DFT results

1. AuLa₂LiO₂Se₂ (#115): r²SCAN enthalpy of formation -2.40 eV/atom
2. GaWTaTi (#216): DFT-LDA enthalpy of formation -0.16 eV/atom